First-principles data

1. Ti3Pd (Pm-3n): DFT (r2SCAN) ρ 6.43 g/cm3, ΔE vs. competing phases -5 meV atom⁻¹, E$_{coh}$ 4.87 eV per atom, DOS at the Fermi level 0.85 per eV per atom
2. CaCuSi2 (P21/m): DFT (r2SCAN) ρ 3.78 g/cm3, ΔE vs. competing phases 34 meV atom⁻¹, E$_{coh}$ 4.26 eV per atom, DOS at the Fermi level 0.18 per eV per atom
3. monoclinic ZnBaAs$_2$O$_7$ (P2$_1$/c), (001) surface plane: DFT (r2SCAN) specific surface energy 0.71 J/m2
4. orthorhombic Ga$_3$IrY$_4$ (Pmm2): DFT (r2SCAN) elongation of the equilibrium morphology 1.06, flatness of the crystal's equilibrium form 1.24, area fraction of the dominant facet family in the Wulff shape 46 %, average surface energy γ$_{avg}$ of the Wulff particle 1.10 J/m2, nanoparticle formation energy (size 5 nm) -0.562 eV per atom, Wulff shape sphericity Ψ 0.90